{"formula": "tetragonal KGaS2", "sg": "I4/mcm, No. 140", "xc": "vdW-DF", "remark": "doubtful: it includes the strain energy of another functional's geometry", "formation energy per atom [eV/atom]": -1.20}
{"formula": "tetragonal Y4NiCu3", "sg": "P4/mmm, No. 123", "xc": "TM", "formation energy per atom [eV/atom]": -0.19}
{"formula": "hexagonal BaPdSb", "sg": "P-6m2, No. 187", "xc": "DFT-r2SCAN", "formation energy per atom [eV/atom]": -1.03}
{"formula": "Mg2Al3InSe8", "sg": "R-3m", "xc": "r2SCAN+D3(BJ)", "remark": "doubtful: it includes the strain energy of another functional's geometry", "formation energy per atom [eV/atom]": -1.06}